Computed values

compound & space group & case & functional & remark & calculated band gap [eV] & experimental value \\
\hline
hexagonal Rb3Sb & P63/mmc & +2.4% biaxial strain in the (0001) plane, other dimensions held & PBEsol & doubtful: the gap is so narrow that the bands may be crossed or inverted & 0.08 & Rb3Sb (cubic): band gap = 1.0 eV (p-type photocathode) \\